Computed values

VNbZr2O8F2 (Cm) was studied in GGA-PBEsol (remark: doubtful), where its electron band mass equals 1.88 mₑ.